According to ωB97X-D3(BJ), the transition state of the gas-phase reaction CoCp(CO) + Si(NH2)(OSiH3)3 → CoH(NHSi(OSiH3)3)Cp(CO) (singlet path; second reactant: a molecular model of an amino group on oxide; surface modeled: silicon oxynitride) has a magnitude of the imaginary wavenumber of 1062 cm⁻¹ and a net charge of the first reactant fragment from Hirshfeld population analysis of 0.17 e.

At the ωB97X-D3(BJ) level, the transition state of the gas-phase ligand exchange Ni(CH2CHCH2)Cp + SiH3N(CH3)2 → Ni(N(CH3)2)Cp + SiH3CH2CHCH2 (reaction path with spin multiplicity 1) (remark: spin-contaminated) shows a magnitude of the imaginary wavenumber of 114 cm⁻¹, a net charge of the first reactant fragment from Hirshfeld population analysis of 0.14 e and a magnitude of the net spin population on the first reactant's atoms of 0.13.

At the ωB97X-D3(BJ) level, the transition state of the gas-phase reaction CoCp(CO)2 + Si(NH2)4 → Co(NHSi(NH2)3)(CO)2 + CpH (singlet path; second reactant: a molecular model of an amino group; surface modeled: silicon nitride) (remark: another of the model's groups binds in the highest saddle, which may lie too low) shows a magnitude of the imaginary wavenumber of 1371 cm⁻¹, a length of the additional Co-N bond between the two reactants of 2.02 angstrom, a Mayer bond order for the additional inter-reactant Co-N bond of 0.52 and a net charge of the first reactant fragment from Hirshfeld population analysis of -0.22 e.

According to ωB97X-D3(BJ), the transition state of the gas-phase reaction RuCp2 + SiH(OSiH3)3 → RuHCp + Si(OSiH3)3(cyclo[CHCHCHCHCH]) (singlet path, step 1 of 2; second reactant: a molecular model of a hydride; surface modeled: silica) has a magnitude of the imaginary wavenumber of 147 cm⁻¹, a length of the additional Ru-Si bond between the two reactants of 2.96 angstrom, a Mayer bond order for the additional inter-reactant Ru-Si bond of 0.20 and a net charge of the first reactant fragment from Hirshfeld population analysis of 0.10 e.

At the ωB97X-D3(BJ) level, the transition state of the gas-phase protolysis SiH2Cl2 + HI → SiHCl2I + H2 (singlet path) shows a magnitude of the imaginary wavenumber of 792 cm⁻¹, a length of the additional Si-H bond between the two reactants of 1.78 angstrom, a Mayer bond order for the additional inter-reactant Si-H bond of 0.24 and a net charge of the first reactant fragment from Hirshfeld population analysis of 0.16 e.

According to ωB97X-D3(BJ), the transition state for the gas-phase ligand-exchange reaction MoO2Br2 + AlH3 → MoH(O)2Br + AlH2Br (reaction path with spin multiplicity 1) has a magnitude of the imaginary wavenumber of 155 cm⁻¹, a length of the additional Mo-Al bond between the two reactants of 2.86 angstrom, a Mayer bond order for the additional inter-reactant Mo-Al bond of 0.15, a length of the additional O-Al bond between the two reactants of 1.80 angstrom, a Mayer bond order for the additional inter-reactant O-Al bond of 0.81 and a net charge of the first reactant fragment from Hirshfeld population analysis of -0.16 e.

At the ωB97X-D3(BJ) level, the transition state of the gas-phase oxidative addition Ir(Me-amd)(CO)2 + H2 → IrH2(Me-amd)(CO)2 (singlet path; Me-amd: N,N'-dimethylacetamidinate) shows a magnitude of the imaginary wavenumber of 188 cm⁻¹ and a net charge of the first reactant fragment from Hirshfeld population analysis of -0.05 e.

At the ωB97X-D3(BJ) level, the transition state of the gas-phase oxidative addition MoCp2 + CH4 → MoH(CH3)Cp2 (reaction path with spin multiplicity 1) shows a magnitude of the imaginary wavenumber of 872 cm⁻¹ and a net charge of the first reactant fragment from Hirshfeld population analysis of 0.07 e.

At the ωB97X-D3(BJ) level, the abstraction transition state of BBr3(g) + H(g) → BBr2(g) + HBr(g) (doublet PES) shows a magnitude of the imaginary wavenumber of 274 cm⁻¹, a length of the additional B-H bond between the two reactants of 3.05 angstrom, a Mayer bond order for the additional inter-reactant B-H bond of 0.13, a net charge of the first reactant fragment from Hirshfeld population analysis of -0.07 e and a spin density summed over the first reactant's atoms of 0.78.

According to ωB97X-D3(BJ), the transition structure for the gas-phase addition of SiCl(CH3)3 to the CH2SiH2CH2SiH2 ring to form Si(CH3)3(CH2SiH2CH2SiH2Cl) (singlet path; second reactant: a molecular model of a carbosilane ring of two Si; surface modeled: a low-k organosilicate) (remark: another of the model's groups binds in the highest saddle, which may lie too low) has a magnitude of the imaginary wavenumber of 159 cm⁻¹, a length of the additional Si-H bond between the two reactants of 2.02 angstrom, a Mayer bond order for the additional inter-reactant Si-H bond of 0.13 and a net charge of the first reactant fragment from Hirshfeld population analysis of -0.13 e.

According to ωB97X-D3(BJ), the transition state of the gas-phase reaction Al(CH3CH(CH3)O)(CH3)2 + SiF(OH)(OSiH3)2 → Al(OSiF(OSiH3)2)(CH3CH(CH3)O)(CH3) + CH4 (singlet path; second reactant: a molecular model of a silanol beside a fluoride; surface modeled: silica) has a magnitude of the imaginary wavenumber of 1187 cm⁻¹, a length of the additional Al-H bond between the two reactants of 1.81 angstrom, a Mayer bond order for the additional inter-reactant Al-H bond of 0.15 and a net charge of the first reactant fragment from Hirshfeld population analysis of 0.06 e.

At the ωB97X-D3(BJ) level, the transition state for the gas-phase ligand-exchange reaction TiI4 + Al(C2H5)3 → Ti(C2H5)I3 + Al(C2H5)2I (reaction step 2 of 2 on the singlet potential energy surface) shows a magnitude of the imaginary wavenumber of 51 cm⁻¹ and a net charge of the first reactant fragment from Hirshfeld population analysis of -0.13 e.

According to ωB97X-D3(BJ), the transition state of the gas-phase addition MoO2Cl2 + NH3 → Mo(NH2O)(OH)Cl2 (singlet path, step 2 of 2) (remark: spin-contaminated) has a magnitude of the imaginary wavenumber of 1044 cm⁻¹, a net charge of the first reactant fragment from Hirshfeld population analysis of -0.45 e and a magnitude of the net spin population on the first reactant's atoms of 0.03.

According to ωB97X-D3(BJ), the transition state in the vapor-phase reaction of Si(OCH3)3(CH2CH2CH3) and Si(OH)(NH2)3 (product Si(NH2)3(OSi(OCH3)2(CH2CH2CH3)), byproduct CH3OH) (singlet path; second reactant: a molecular model of a silanol on nitride; surface modeled: silicon nitride) has a magnitude of the imaginary wavenumber of 813 cm⁻¹ and a net charge of the first reactant fragment from Hirshfeld population analysis of 0.04 e.

At the ωB97X-D3(BJ) level, the transition state of the gas-phase protolysis Rh(acac)(cod) + HI → Rh(cod)I + Hacac (singlet path; Hacac: acetylacetone (enol), acac: acetylacetonate, cod: 1,5-cyclooctadiene) shows a magnitude of the imaginary wavenumber of 30 cm⁻¹ and a net charge of the first reactant fragment from Hirshfeld population analysis of 0.35 e.

At the ωB97X-D3(BJ) level, the transition state of the gas-phase oxidative addition Ir(acac)(CO)2 + CH3CH2I → Ir(C2H5)(acac)I(CO)2 (singlet path; acac: acetylacetonate) shows a magnitude of the imaginary wavenumber of 439 cm⁻¹ and a net charge of the first reactant fragment from Hirshfeld population analysis of -0.08 e.